Calculated properties

Sc2GeSiO7 (space group Cm) / PBEsol (remark: doubtful) / hole mass (harmonic mean over directions): 2.775 m_e
YInAl2O6 (space group R3) / PBE / hole mass (harmonic mean over directions): 1.586 m_e